Within r²SCAN, PdIn (C2/m) is found to have a density of electronic states g(E) within roughly 0.2 eV on either side of the Fermi level of 0.348 states/eV per atom.
The (010) surface plane of Ag₅Cu (Amm2, No. 38) (film thickness 5.6 Å) was studied in HSE06, where its density of electronic states g(E) within roughly 0.2 eV on either side of the Fermi level equals 0.309 states/eV per atom.
The (110) surface plane of Ti₃CN₂ (Cmcm, No. 63) (film thickness 8.0 Å) was studied in r2SCAN+rVV10, where its density of electronic states g(E) within roughly 0.2 eV on either side of the Fermi level equals 0.277 states/eV per atom.
The (100) surface plane of Cr₃Rh₄ (I4/mmm, No. 139) (film thickness 3.9 Å) was studied in HSE06, where its density of electronic states g(E) within roughly 0.2 eV on either side of the Fermi level equals 0.824 states/eV per atom.
The (001) surface of TiNb2Ge6 (C222) (6.8 Å film) was studied in r²SCAN, where its density of electronic states g(E) within roughly 0.2 eV on either side of the Fermi level equals 0.933 states/eV per atom.
Within PBEsol, Hf₂TiNi (P4/mmm, No. 123) is found to have a density of electronic states g(E) within roughly 0.2 eV on either side of the Fermi level of 1.027 states/eV per atom, a mean carrier speed at the Fermi energy of 2.846 10⁵ m/s, a shear modulus (VRH average) of 53.05 GPa, a Hill-averaged Young's modulus of 140.6 GPa, an elastic tensor component C11 of 220.4 GPa and an elastic tensor component C12 of 80.49 GPa.
CsCl-type LiTl was studied in HISS, where its density of electronic states g(E) within roughly 0.2 eV on either side of the Fermi level equals 0.292 states/eV per atom and its mean carrier speed at the Fermi energy equals 15.03 10⁵ m/s.
The (10-10) surface of Sc4Au3Ge (R-3m) (4.1 Å film) was studied in PBEsol, where its density of electronic states g(E) within roughly 0.2 eV on either side of the Fermi level equals 0.979 states/eV per atom.
Within PBEsol, the (110) surface plane of MnFe₂Ni₂ (P4/mmm, No. 123) (film thickness 3.5 Å) is found to have a density of electronic states g(E) within roughly 0.2 eV on either side of the Fermi level of 1.024 states/eV per atom, a spin polarisation in the vicinity of the Fermi level of -58.08 % and a largest local magnetic moment (spin contribution) of 3.690 μB.
Within r²SCAN, the (110) surface plane of CrMn₂C (Cmcm, No. 63) (film thickness 12.6 Å) (remark: doubtful) is found to have a density of electronic states g(E) within roughly 0.2 eV on either side of the Fermi level of 0.665 states/eV per atom, a spin polarisation in the vicinity of the Fermi level of 11.57 % and a largest local magnetic moment (spin contribution) of 3.834 μB.
Y₂PdAg (P4/mmm, No. 123) was studied in HSE06, where its density of electronic states g(E) within roughly 0.2 eV on either side of the Fermi level equals 0.640 states/eV per atom and its mean carrier speed at the Fermi energy equals 5.937 10⁵ m/s.
The (101̄0) surface plane of Sc₃RuCo₂Sn₃ (P6̄2m, No. 189) (film thickness 19.2 Å) was studied in r²SCAN, where its density of electronic states g(E) within roughly 0.2 eV on either side of the Fermi level equals 0.638 states/eV per atom, its spin polarisation in the vicinity of the Fermi level equals -25.36 % and its largest local magnetic moment (spin contribution) equals 1.103 μB.
A (010) film of TiPt2 (about 8 Å thick, with Pd for the outermost Pt) was studied in r²SCAN (remark: doubtful), where its density of electronic states g(E) within roughly 0.2 eV on either side of the Fermi level equals 0.820 states/eV per atom.
Within PBEsol, TiTa₆Nb₂ (P3̄m1, No. 164) is found to have a density of electronic states g(E) within roughly 0.2 eV on either side of the Fermi level of 1.389 states/eV per atom.
The (100) surface plane of SnGe₂ (C2/m, No. 12) (hydrogen-terminated film, 18.9 Å thick) was studied in PBEsol+D3(BJ), where its density of electronic states g(E) within roughly 0.2 eV on either side of the Fermi level equals 0.018 states/eV per atom.
Within PBEsol, the (100) surface plane of LaScIn (P4/nmm, No. 129) (film thickness 9.4 Å) (remark: doubtful: the cells may differ in a second way, such as a distortion that only some of them made, so their differences needn't come from the stated change) is found to have a density of electronic states g(E) within roughly 0.2 eV on either side of the Fermi level of 1.466 states/eV per atom.
The (110) surface plane of La₅Ag₃ (P4/mmm, No. 123) (film thickness 10.6 Å) was studied in HSE06, where its density of electronic states g(E) within roughly 0.2 eV on either side of the Fermi level equals 0.895 states/eV per atom.
The (111) surface plane of Ni₆In₂N (Fm3̄m, No. 225) (film thickness 17.3 Å) was studied in r2SCAN+rVV10, where its density of electronic states g(E) within roughly 0.2 eV on either side of the Fermi level equals 0.668 states/eV per atom.
Within mBEEF, the (101̄1) surface plane of ThCd₂ (P6/mmm, No. 191) (film thickness 10.6 Å) (remark: doubtful) is found to have a density of electronic states g(E) within roughly 0.2 eV on either side of the Fermi level of 0.758 states/eV per atom.
Within r²SCAN, Hf₂AgCu (P4mm, No. 99) is found to have a density of electronic states g(E) within roughly 0.2 eV on either side of the Fermi level of 0.518 states/eV per atom and a mean carrier speed at the Fermi energy of 4.681 10⁵ m/s.
Within PBEsol, the (112̄0) surface plane of ordered Ba₀.₅Ca₀.₅Ni₂Ge (P6̄m2, No. 187) (film thickness 10.2 Å) (remark: doubtful) is found to have a density of electronic states g(E) within roughly 0.2 eV on either side of the Fermi level of 0.671 states/eV per atom.
MnGaB (Cmmm) was studied in PBEsol, where its density of electronic states g(E) within roughly 0.2 eV on either side of the Fermi level equals 0.491 states/eV per atom, its shear modulus (VRH average) equals 113.6 GPa, its Hill-averaged Young's modulus equals 282.2 GPa, its polycrystalline Poisson's ratio ν (Hill average) equals 0.242, its polycrystalline P-wave velocity equals 6.901 km s⁻¹ and its isotropic aggregate VS equals 4.023 km s⁻¹.
Within PBEsol, the (100) surface plane of Ru₂NiCuAl₄ (I4mm, No. 107) (film thickness 6.0 Å) is found to have a density of electronic states g(E) within roughly 0.2 eV on either side of the Fermi level of 0.649 states/eV per atom.
Within LDA, the (101) surface plane of V₈Sn (I4/mmm, No. 139) (film thickness 5.8 Å) is found to have a density of electronic states g(E) within roughly 0.2 eV on either side of the Fermi level of 1.427 states/eV per atom.